## wurtzite BeTe [#186]
DFT (PBEsol) results
volume per atom: 22.1 Å3/atom

## FeNi7 [Cmmm], +1.2% uniaxial strain along [001]
DFT (PBEsol) results
density of states within about 0.2 eV of the Fermi energy: 1.272 states/eV per atom
electron spin polarization in an energy window around EF: -72.64 %
largest atomic spin magnetic moment: 2.748 μB
total energy per atom referenced to zero strain: 1.253 meV atom⁻¹
uniaxial stress (+ tensile, − compressive): 3.189 GPa